Simulation summary

HSE06+D3 gives HgB2C8N8 in P-3m1 (at 1.5 GPa) a dilatation ΔV/V of -6.570 %.